Simulation summary

According to DFT-HSE06, a Pd_Ni center in Nb2PtNi (P4/mmm) (on 1 of 8 sublattice sites) has an average DOS within approximately ±0.4 eV of the Fermi level of 0.509 states/eV per atom. According to DFT (LDA), a neutral Va_Ag center (next to 3 Ag, 1 S and 2 Te) in Ag2TeS (Cmc21) (32-atom supercell) has an average DOS within approximately ±0.4 eV of the Fermi level of 0.175 states/eV per atom. At the vdW-DF level, a Ta_Ti center in TiNbCo4Al2 (P-4m2) (on 1 of 4 sublattice sites) shows an average DOS within approximately ±0.4 eV of the Fermi level of 0.884 states/eV per atom. At the DFT-PBEsol level, a neutral Va_C center (next to 3 Ta and 3 W) in Ta5W2VC8 (Cm) (48-atom supercell) shows an average DOS within approximately ±0.4 eV of the Fermi level of 0.382 states/eV per atom. According to DFT (LDA), Cd substituting for Ga in AuCu2GaTe4 (I-42m) (1 in 4) has an average DOS within approximately ±0.4 eV of the Fermi level of 0.559 states/eV per atom. At the DFT-HSE06 level, a Mn_Mg center in MgSc2Au (P4/mmm) (on 1 of 8 sublattice sites) shows an average DOS within approximately ±0.4 eV of the Fermi level of 0.345 states/eV per atom. According to DFT-PBEsol, a neutral Va_Ni center (site 1 of 3) in Ni3Au3InSn5 (P3m1) (36-atom supercell) has an average DOS within approximately ±0.4 eV of the Fermi level of 0.449 states/eV per atom. At the MN15-L level, CsCl-type YAl shows an average DOS within approximately ±0.4 eV of the Fermi level of 0.339 states/eV per atom. At the HISS level, a P_Sn center in GeSi5C5Sn (Pm) (on 1 of 4 sublattice sites) shows an average DOS within approximately ±0.4 eV of the Fermi level of 0.067 states/eV per atom. At the WC level, Mg5La2Y (C2/m) shows an average DOS within approximately ±0.4 eV of the Fermi level of 0.853 states/eV per atom. At the OFR2 level, Zr substituting for Hf (site 2 of 3) in Hf3Ta2NbC6 (P3m1) (1 in 9) shows an average DOS within approximately ±0.4 eV of the Fermi level of 0.255 states/eV per atom. At the DFT-HSE06 level, a neutral O_i center in Ta2W3Mo3 (Pmm2) (32-atom supercell) shows an average DOS within approximately ±0.4 eV of the Fermi level of 0.361 states/eV per atom.